Calculated properties

When InLa3 (space group P63/mmc, no. 194) is calculated with r2SCAN, the bare conduction-electron plasma energy E_p is 2.85 eV, the lowest principal unscreened plasma frequency is 2.19 eV, the lowest plasmon energy ħω_pl is 10.43 eV, the plasmonic quality factor −ε_1/ε_2 at 633 nm is 0.38, the solar absorptance at zero transmittance is 37 % and the VLT (10 nm film) is 21 %. We ran r2SCAN on B4Ta3Zr (space group Pmm2, no. 25) and found that its bare conduction-electron plasma energy E_p is 3.95 eV, its lowest principal unscreened plasma frequency is 2.94 eV, its lowest plasmon energy ħω_pl is 22.06 eV, its solar absorptance at zero transmittance is 46 %, its VLT (10 nm film) is 26 % and its width of the photon-energy range with hyperbolic dispersion is 0.00 eV. We ran r2SCAN on As2Cu2GeSiTi2 (space group P-4m2, no. 115) and found that its bare conduction-electron plasma energy E_p is 3.01 eV, its lowest principal unscreened plasma frequency is 1.97 eV, its lowest plasmon energy ħω_pl is 18.74 eV, its solar absorptance at zero transmittance is 47 %, its VLT (10 nm film) is 23 % and its width of the photon-energy range with hyperbolic dispersion is 0.00 eV. When AgAs4Pt3Sr2 (space group P-4m2, no. 115) is calculated with r2SCAN, the bare conduction-electron plasma energy E_p is 4.00 eV, the lowest principal unscreened plasma frequency is 2.98 eV, the lowest plasmon energy ħω_pl is 14.89 eV, the plasmonic quality factor −ε_1/ε_2 at 633 nm is 0.61, the solar absorptance at zero transmittance is 44 % and the VLT (10 nm film) is 47 %. When Ge2IrZr2 (space group C2/m, no. 12) is calculated with r2SCAN, the bare conduction-electron plasma energy E_p is 3.16 eV, the lowest principal unscreened plasma frequency is 2.38 eV, the lowest plasmon energy ħω_pl is 18.49 eV, the solar absorptance at zero transmittance is 47 %, the VLT (10 nm film) is 21 % and the width of the photon-energy range with hyperbolic dispersion is 0.00 eV. We ran r2SCAN on MgNi4Si6 (space group I-42m) and found that its bare conduction-electron plasma energy E_p is 4.28 eV, its lowest principal unscreened plasma frequency is 3.12 eV, its lowest plasmon energy ħω_pl is 19.55 eV, its solar absorptance at zero transmittance is 42 %, its VLT (10 nm film) is 31 % and its width of the photon-energy range with hyperbolic dispersion is 0.00 eV. When Ca3Rh (space group P63/m, no. 176) is calculated with r2SCAN, the bare conduction-electron plasma energy E_p is 2.41 eV, the lowest plasmon energy ħω_pl is 8.59 eV, the plasmonic quality factor −ε_1/ε_2 at 633 nm is 0.36, the solar absorptance at zero transmittance is 42 %, the VLT (10 nm film) is 41 % and the width of the photon-energy range with hyperbolic dispersion is 0.00 eV. We ran r2SCAN on PdPt9Ta2 (space group P4/mmm, no. 123) and found that its bare conduction-electron plasma energy E_p is 3.61 eV, its lowest principal unscreened plasma frequency is 2.45 eV, its solar absorptance at zero transmittance is 38 %, its VLT (10 nm film) is 12 %, its width of the photon-energy range with hyperbolic dispersion is 0.00 eV and its mean imaginary part of the interband dielectric function from 800 to 2500 nm is 44. We ran r2SCAN on Ag6Ga8Zn (space group R-3, no. 148) and found that its bare conduction-electron plasma energy E_p is 4.85 eV, its lowest principal unscreened plasma frequency is 4.74 eV, its lowest plasmon energy ħω_pl is 12.84 eV, its plasmonic quality factor −ε_1/ε_2 at 633 nm is 0.64, its solar absorptance at zero transmittance is 24 % and its VLT (10 nm film) is 14 %. When InPdPt2 (space group I-4m2, no. 119) is calculated with r2SCAN, the bare conduction-electron plasma energy E_p is 5.13 eV, the lowest principal unscreened plasma frequency is 4.54 eV, the plasmonic quality factor −ε_1/ε_2 at 633 nm is 0.19, the solar absorptance at zero transmittance is 38 %, the VLT (10 nm film) is 21 % and the width of the photon-energy range with hyperbolic dispersion is 0.00 eV. We ran r2SCAN on Au2BaCaSn2 (space group P-3m1, no. 164) and found that its bare conduction-electron plasma energy E_p is 3.52 eV, its lowest principal unscreened plasma frequency is 2.96 eV, its lowest plasmon energy ħω_pl is 10.95 eV, its solar absorptance at zero transmittance is 51 %, its VLT (10 nm film) is 24 % and its width of the photon-energy range with hyperbolic dispersion is 0.00 eV. We ran r2SCAN on AuMgZn11 (space group C2/m, no. 12) and found that its bare conduction-electron plasma energy E_p is 6.53 eV, its lowest principal unscreened plasma frequency is 6.02 eV, its lowest plasmon energy ħω_pl is 11.76 eV, its plasmonic quality factor −ε_1/ε_2 at 633 nm is 0.86, its solar absorptance at zero transmittance is 20 % and its VLT (10 nm film) is 12 %. When CsCu2Se2 (space group I4/mmm) is calculated with r2SCAN, the bare conduction-electron plasma energy E_p is 2.48 eV, the lowest principal unscreened plasma frequency is 1.04 eV, the lowest plasmon energy ħω_pl is 1.35 eV, the width of the transparency window above the plasmon is 0.55 eV, the solar absorptance at zero transmittance is 72 % and the VLT (10 nm film) is 73 %. When MnZn3 (space group P63/mmc, no. 194) is calculated with r2SCAN, the bare conduction-electron plasma energy E_p is 7.11 eV, the lowest principal unscreened plasma frequency is 6.97 eV, the lowest plasmon energy ħω_pl is 13.88 eV, the plasmonic quality factor −ε_1/ε_2 at 633 nm is 0.42, the solar absorptance at zero transmittance is 33 % and the VLT (10 nm film) is 31 %. When CuRu5Y6 (space group Immm, no. 71) is calculated with r2SCAN, the bare conduction-electron plasma energy E_p is 4.87 eV, the lowest plasmon energy ħω_pl is 11.47 eV, the plasmonic quality factor −ε_1/ε_2 at 633 nm is 0.33, the solar absorptance at zero transmittance is 41 %, the VLT (10 nm film) is 36 % and the width of the photon-energy range with hyperbolic dispersion is 0.00 eV. When LiSi2Th2 (space group P4/mbm, no. 127) is calculated with r2SCAN, the bare conduction-electron plasma energy E_p is 2.86 eV, the lowest principal unscreened plasma frequency is 2.13 eV, the lowest plasmon energy ħω_pl is 14.58 eV, the solar absorptance at zero transmittance is 46 %, the VLT (10 nm film) is 19 % and the width of the photon-energy range with hyperbolic dispersion is 0.00 eV.